Q: What does Boltzmann equation in r2SCAN give for braggite (PdPt3S4) (temperature: 300)?
A: The orientation-averaged phonon thermal conductivity at 300 K from r²SCAN Boltzmann transport calculations is 26.95 W m-1 K-1, the lowest directional κ_L at 300 K (r2SCAN, phonon BTE) is 23.75 W m-1 K-1, the max/min LTC anisotropy at 300 K (DFT-r2SCAN + BTE) is 1.20, the mean phonon Γ/ω (r2SCAN, 300 K) is 0.2 % and the off-diagonal share of the lattice thermal conductivity at 300 K from r2SCAN Boltzmann transport is 0.43 %.

Task: estimate the Boltzmann equation in r2SCAN result for CuAu2TaTe4 (P-42m) (temperature: 300).
Answer: orientation-averaged phonon thermal conductivity at 300 K from r²SCAN Boltzmann transport calculations 2.22 W m-1 K-1, lowest directional κ_L at 300 K (r2SCAN, phonon BTE) 2.16 W m-1 K-1, max/min LTC anisotropy at 300 K (DFT-r2SCAN + BTE) 1.08, mean ratio of phonon line width to phonon frequency at 300 K (DFT-BTE, r2SCAN) 2.84 % and off-diagonal share of the lattice thermal conductivity at 300 K from r2SCAN Boltzmann transport 1.60 %

Task: estimate the Boltzmann equation in r2SCAN result for YSi3O (P-3m1, No. 164) (temperature: 300).
Answer: orientation-averaged phonon thermal conductivity at 300 K from r²SCAN Boltzmann transport calculations 15.17 W m-1 K-1, lowest directional κ_L at 300 K (r2SCAN) 4.87 W m-1 K-1, κ_L,max/κ_L,min (r2SCAN, 300 K) 4.2, mean phonon Γ/ω (r2SCAN, 300 K) 1.0 % and off-diagonal share of the lattice thermal conductivity at 300 K from r2SCAN Boltzmann transport 1.68 %

Q: What does Boltzmann equation in r2SCAN give for Tl2La2GeSiO8 (P21) (temperature: 300)?
A: The orientation-averaged phonon thermal conductivity at 300 K from r²SCAN Boltzmann transport calculations is 1.45 W m-1 K-1, the lowest directional κ_L at 300 K (r2SCAN, phonon BTE) is 1.37 W m-1 K-1, the max/min LTC anisotropy at 300 K (DFT-r2SCAN + BTE) is 1.10, the mean phonon Γ/ω (r2SCAN, 300 K) is 2.8 % and the off-diagonal share of the lattice thermal conductivity at 300 K from r2SCAN Boltzmann transport is 20.64 %.